First-principles data

| formula | case | functional | remark | spacing of the (q/q−1) and (q+1/q) charge transition levels, U_eff = ε(q/q−1) − ε(q+1/q), at q = -2 [eV] |
|---|---|---|---|---|
| V_Si close to the interface between nitrided SiO2 and the polar faces of 4H-SiC | 5.8 Å into the 4H-SiC from interface 1, the Si face, (0001), of 4H-SiC against nitrided SiO2, at a site bonded to 4 C | TASK | one site in one model; the same calculation in HSE06 missed its lab check | 0.90 |